Simulation summary

DFT-r2SCAN gives Ti2Pd2InSb [#122] a bulk modulus of 128 GPa.